Calculations on Mg2In2Te5 in C2 with r2SCAN yield a calculated energy gap of 1.7 eV.
Calculations on sphalerite ZnSe with HSE06+D3 yield a calculated energy gap of 2.5 eV. In experiments on it, the band gap is 2.7 eV (zincblende, 298 K).
With r2SCAN, we obtain for Mg2Zr3Pd3 in P6_3/mcm a calculated energy gap of 0.0 eV.
Calculations on CuCd2AlTe4 in I-42m with HSE06 yield a calculated energy gap of 1.8 eV.
With r2SCAN, we obtain for ZnAlSbTe in Pmn2_1 a calculated energy gap of 1.8 eV.
With HSE06+D3, we obtain for Ta2NbTeI7 in Cm a calculated energy gap of 1.1 eV.
With DD-r2SCANH with spin-orbit coupling, we obtain for SiAs4S8 in F-43m a calculated energy gap of 1.6 eV.
With DD-r2SCANH with spin-orbit coupling, we obtain for Ti3GeO8 in P2/m a calculated energy gap of 3.5 eV.
Calculations on LaFe2Al10 in Cmcm with r2SCAN yield a calculated energy gap of 0.0 eV.
With r2SCAN, we obtain for Mn2Sc2O7 in Fd-3m a calculated energy gap of 2.1 eV.
With HSE06, we obtain for Ca2NI in P6_3/mmc a calculated energy gap of 3.4 eV.
With HSE06+D3, we obtain for Sr(AsF6)2 in P-4m2 a calculated energy gap of 8.2 eV.
With HSE06, we obtain for CaHf15O31 in P1 a calculated energy gap of 4.9 eV.
Calculations on Cu2ZnGeTeS3 in Cm with HSE06 yield a calculated energy gap of 1.2 eV.
Calculations on Zn(N3)2 in C2 with DD-r2SCANH with spin-orbit coupling yield a calculated energy gap of 6.7 eV.
Calculations on Zn3Al2S6 in R3 with HSE06 yield a calculated energy gap of 3.8 eV.